Relaxed structures from a DFT study of these cases:
- the etch step (*Si)2(*SiH)SiH + F2(g) → (*Si)(*SiH)SiHF + *SiF (F2 breaking the Si-Si back bond; doped with P; P in place of a subsurface Si, two bonds from the site) on Si(100)-(2×1), with one H on each dimer atom
- the etch step F2(g) → F (on a further Si) + F (on the site's neighbour Si), with none of the surface's bonds parted (the first reaction of F2 near the Si-Si back bond of (*Si)2(*SiH)SiH; doped with P; P in place of a subsurface Si, two bonds from the site) on Si(100)-(2×1), with one H on each dimer atom

They can include metastable forms, forms that only their symmetry keeps from distorting, and reference structures, such as a clean host or a free molecule. Many lattices were held, and may come from another functional. Learned potentials proposed many of the starting structures, and made any amorphous part.

A slab (2 F, 24 H, 1 P and 55 Si atoms, net moment 1 μB), relaxed in r2SCAN+rVV10 with the first 32 atoms held:
82
Lattice="10.8715 0 0 0 10.8715 0 0 0 25" pbc="T T F"
H 0.806 0.806 6.005
H 6.239 0.804 6
H 1.912 1.912 6.005
H 7.35 1.914 6
H 3.524 3.524 6.005
H 8.957 3.522 6
H 4.63 4.63 6.005
H 10.068 4.632 6
H 0.804 6.239 6
H 6.242 6.242 6.005
H 7.348 7.348 6.005
H 1.914 7.35 6
H 3.522 8.957 6
H 8.959 8.959 6.005
H 4.632 10.068 6
H 10.066 10.066 6.005
Si 0 0 6.928
Si 5.436 0 6.928
Si 2.718 2.718 6.928
Si 8.154 2.718 6.928
Si 0 5.436 6.928
Si 5.436 5.436 6.928
Si 2.718 8.154 6.928
Si 8.154 8.154 6.928
Si 4.077 1.359 8.287
Si 9.513 1.359 8.287
Si 1.359 4.077 8.287
Si 6.795 4.077 8.287
Si 4.077 6.795 8.287
Si 9.513 6.795 8.287
Si 1.359 9.513 8.287
Si 6.795 9.513 8.287
Si 8.142 0.008 9.644
Si 10.847 2.743 9.629
Si 8.16 5.418 9.632
Si 2.709 5.457 9.634
Si 0.025 8.127 9.633
Si 2.728 10.866 9.645
Si 5.467 2.694 9.658
Si 5.401 8.181 9.659
Si 1.366 1.402 10.931
Si 6.824 6.82 10.95
Si 9.504 9.474 10.929
Si 4.047 4.058 10.95
Si 9.514 4.101 11.033
Si 1.356 6.767 11.043
Si 6.818 1.353 11.077
Si 4.048 9.52 11.08
Si 10.869 0.003 12.205
P 5.435 5.44 12.182
Si 2.622 2.793 12.346
Si 8.252 8.084 12.346
Si 5.434 0.002 12.446
Si 8.178 2.761 12.44
Si 10.869 5.427 12.42
Si 2.686 8.118 12.449
Si 9.614 1.321 13.693
Si 4.012 1.441 13.693
Si 6.726 4.219 13.668
Si 4.15 6.666 13.67
Si 6.862 9.441 13.691
Si 1.246 9.562 13.701
Si 9.749 6.866 14.036
Si 1.118 4.038 14.075
Si 2.339 0.341 14.914
Si 4.917 3.262 14.885
Si 3.16 4.91 14.934
Si 7.727 5.977 14.926
Si 5.962 7.62 14.887
Si 8.527 10.548 14.919
Si 0.611 1.926 15.03
F 0.298 6.63 14.972
Si 10.249 8.958 15.042
F 10.646 4.315 15.088
H 8.087 0.14 16.267
H 5.405 2.938 16.257
H 3.07 5.445 16.326
H 7.829 5.442 16.317
H 5.47 7.943 16.258
H 2.765 10.76 16.269
H 0.199 2.132 16.447
H 10.657 8.74 16.458

A slab (2 F, 24 H, 1 P and 55 Si atoms, net moment 1 μB), relaxed in r2SCAN+rVV10 with the first 32 atoms held:
82
Lattice="10.8715 0 0 0 10.8715 0 0 0 22.5" pbc="T T F"
H 0.806 0.806 6.005
H 6.239 0.804 6
H 1.912 1.912 6.005
H 7.35 1.914 6
H 3.524 3.524 6.005
H 8.957 3.522 6
H 4.63 4.63 6.005
H 10.068 4.632 6
H 0.804 6.239 6
H 6.242 6.242 6.005
H 7.348 7.348 6.005
H 1.914 7.35 6
H 3.522 8.957 6
H 8.959 8.959 6.005
H 4.632 10.068 6
H 10.066 10.066 6.005
Si 0 0 6.928
Si 5.436 0 6.928
Si 2.718 2.718 6.928
Si 8.154 2.718 6.928
Si 0 5.436 6.928
Si 5.436 5.436 6.928
Si 2.718 8.154 6.928
Si 8.154 8.154 6.928
Si 4.077 1.359 8.287
Si 9.513 1.359 8.287
Si 1.359 4.077 8.287
Si 6.795 4.077 8.287
Si 4.077 6.795 8.287
Si 9.513 6.795 8.287
Si 1.359 9.513 8.287
Si 6.795 9.513 8.287
Si 2.717 0.024 9.613
Si 8.131 0.018 9.631
Si 5.456 2.697 9.641
Si 10.852 2.744 9.645
Si 2.693 5.461 9.64
Si 0.026 8.11 9.631
Si 5.407 8.174 9.627
Si 8.201 5.39 9.651
Si 1.364 1.388 10.93
Si 4.037 4.046 10.918
Si 6.804 6.792 10.89
Si 9.511 9.49 10.878
Si 4.088 9.577 10.979
Si 6.792 1.357 11.055
Si 9.554 4.079 11.106
Si 1.349 6.769 11.076
P 5.422 5.428 12.123
Si 8.171 8.127 12.206
Si 10.852 10.862 12.173
Si 2.714 2.717 12.306
Si 2.7 8.261 12.306
Si 8.132 2.725 12.435
Si 5.437 10.857 12.433
Si 0.063 5.399 12.56
Si 4.284 6.949 13.405
Si 9.527 1.232 13.646
Si 6.642 4.177 13.621
Si 4.002 1.359 13.714
Si 9.448 6.848 13.704
Si 6.89 9.44 13.658
Si 1.262 9.577 13.65
Si 1.417 3.886 13.885
F 3.262 6.026 14.281
Si 7.614 5.934 14.85
Si 5.973 7.66 14.84
Si 2.177 0.439 14.913
Si 0.399 2.061 14.919
Si 5.021 3.079 14.935
Si 10.363 8.651 14.892
Si 8.653 10.341 14.894
Si 3.002 4.102 15.677
H 5.753 2.573 16.135
H 7.901 5.466 16.237
H 5.401 7.978 16.181
H 2.548 0.008 16.29
H 10.842 2.394 16.306
H 10.762 8.291 16.284
H 8.265 10.732 16.28
H 3.046 5.309 16.528
F 2.575 2.949 16.751

A slab (2 F, 24 H, 1 P and 55 Si atoms, net moment 1 μB), relaxed in r2SCAN+rVV10 with the first 32 atoms held:
82
Lattice="10.8715 0 0 0 10.8715 0 0 0 22.5" pbc="T T F"
H 0.806 0.806 6.005
H 6.239 0.804 6
H 1.912 1.912 6.005
H 7.35 1.914 6
H 3.524 3.524 6.005
H 8.957 3.522 6
H 4.63 4.63 6.005
H 10.068 4.632 6
H 0.804 6.239 6
H 6.242 6.242 6.005
H 7.348 7.348 6.005
H 1.914 7.35 6
H 3.522 8.957 6
H 8.959 8.959 6.005
H 4.632 10.068 6
H 10.066 10.066 6.005
Si 0 0 6.928
Si 5.436 0 6.928
Si 2.718 2.718 6.928
Si 8.154 2.718 6.928
Si 0 5.436 6.928
Si 5.436 5.436 6.928
Si 2.718 8.154 6.928
Si 8.154 8.154 6.928
Si 4.077 1.359 8.287
Si 9.513 1.359 8.287
Si 1.359 4.077 8.287
Si 6.795 4.077 8.287
Si 4.077 6.795 8.287
Si 9.513 6.795 8.287
Si 1.359 9.513 8.287
Si 6.795 9.513 8.287
Si 2.716 0.025 9.611
Si 8.132 0.017 9.631
Si 5.457 2.697 9.641
Si 10.851 2.744 9.644
Si 2.692 5.463 9.64
Si 0.025 8.111 9.632
Si 5.407 8.172 9.626
Si 8.201 5.389 9.652
Si 1.362 1.388 10.929
Si 4.04 4.05 10.915
Si 6.803 6.789 10.891
Si 9.51 9.489 10.88
Si 4.088 9.579 10.972
Si 6.795 1.357 11.055
Si 9.555 4.079 11.108
Si 1.35 6.774 11.077
P 5.419 5.43 12.128
Si 8.169 8.124 12.208
Si 10.85 10.864 12.176
Si 2.717 2.719 12.297
Si 2.702 8.269 12.302
Si 8.131 2.725 12.439
Si 5.442 10.85 12.427
Si 0.064 5.402 12.56
Si 4.266 6.944 13.412
Si 6.639 4.175 13.624
Si 9.519 1.225 13.652
Si 4.003 1.353 13.698
Si 9.444 6.845 13.706
Si 6.881 9.428 13.661
Si 1.256 9.573 13.651
Si 1.424 3.888 13.878
F 3.216 6.021 14.24
Si 5.957 7.65 14.849
Si 2.18 0.44 14.9
Si 0.404 2.066 14.904
Si 5.034 3.05 14.939
Si 7.608 5.932 14.854
Si 10.359 8.646 14.896
Si 8.645 10.332 14.897
Si 2.999 4.019 15.69
H 5.788 2.512 16.113
H 7.901 5.463 16.239
H 5.401 7.979 16.192
H 2.556 0.035 16.286
H 0.019 2.407 16.305
H 10.761 8.288 16.288
H 8.259 10.724 16.284
F 3.116 5.319 16.626
H 2.541 2.973 16.656
